Simulation summary

| crystal | case | functional | remark | solution energy (taking up corundum and HF and giving off monoclinic HfO2 and H2O) [eV per Al] |
|---|---|---|---|---|
| vacuum-separated HfO2 (-111) slab containing 6 cation layers and constructed from the monoclinic structure (space group P21/c) | bare, doped with 1 Al for Hf and 1 F for O per 44 Å² cell, dopants in the second cation layer | one-shot HSE06 on r²SCAN+rVV10 orbitals and geometries | not checked against measurements | 0.266 |